Computed values

AcPt3 (Pm-3m) was studied in DFT (PBEsol), where its ρ equals 17.59 g/cc and its density of states at the Fermi level equals 0.62 per eV per atom.
double perovskite Ca2LuSbO6 was studied in r2SCAN meta-GGA, where its total magnetic moment per atom equals 0.00 μ_B/atom.
ScAl2N3 (R3m) was studied in r²SCAN+rVV10, where its cell volume per atom equals 11.0 Å^3/atom.
ThB2C (Pmma) was studied in DFT (PBE), where its total magnetic moment per atom equals 0.00 μ_B/atom.
Rh2MnIn intermetallic (Fm-3m) was studied in r2SCAN meta-GGA, where its total magnetic moment per atom equals 0.00 μ_B/atom.
Within time-dependent LDA, VRu3B8 (Pmm2) is found to have a main peak position of the TDDFT energy-loss function of 26.2 eV.
the barium strontium arsenide Ba2Sr2As (I4/mmm) was studied in a learned potential, on a structure that the potential relaxed and DFT didn't, where its mean atomic volume of the structure optimised with a machine-learned potential and not with DFT equals 50.96 Å^3/atom, its MLIP formation energy (MLIP-relaxed structure, no DFT relaxation) equals -0.532 eV per atom and its ML-potential decomposition energy (negative if stable, structure relaxed by the potential and not by DFT) equals 121 meV/atom.
tungsten oxytribromide (WOBr3) (Immm) was studied in DFT (PBEsol), where its calculated energy gap equals 0.57 eV.
Within r²SCAN+rVV10, ordered Na0.5Li0.5ZnP (P-3m1) is found to have a calculated energy gap of 1.82 eV.
Within r²SCAN, from the optical spectrum, the lutetium palladium telluride Lu7Pd2Te2 (Imm2) is found to have a ħω_p (Drude) of 2.14 eV.
trinickel boride (Ni3B) (Pnma) was studied in PBEsol, quasi-harmonic to first order, where its average linear thermal expansion coefficient at room temperature (PBEsol) equals 9.5 10⁻⁶/K, its linear thermal expansivity α averaged from 300 K to 1000 K using the PBEsol functional equals 10.8 10⁻⁶/K, its PBEsol Grüneisen parameter γ at room temperature equals 1.82 and its PBEsol thermal pressure coefficient at room temperature equals 7.06 MPa/K.
NaHgBi (F-43m) was studied in DFT (PBEsol), where its phonon contribution to the resistivity at room temperature along the best-conducting axis equals 19.22 μΩ-cm, its electrical resistivity anisotropy ratio (max/min) equals 1.00, its resistivity due to phonon scattering at 77 K, calculated with Ziman's formula equals 4.24 μΩ-cm, its temperature coefficient of the phonon-limited resistivity at room temperature equals 0.34 % per K, its Drude relaxation time at room temperature equals 29.0 fs and its plasma frequency (PBEsol) equals 2.96 eV.
Within r2SCAN meta-GGA, Cs2Nb3TcO12 (P21) is found to have an ε∞ (r2SCAN) of 4.83.
Within HSE06 hybrid DFT, Rb2HfCl6 (P-3m1) is found to have a calculated energy gap of 5.40 eV.
Within r2SCAN meta-GGA, CaNiPH (P4/nmm) is found to have a formation energy from the elements of -0.83 eV per atom.
Within isotropic Eliashberg theory in r²SCAN, the zirconium ruthenium bismuth selenide Zr6RuBiSe (P-6) is found to have an isotropic Eliashberg Tc (r2SCAN) of 2.4 K.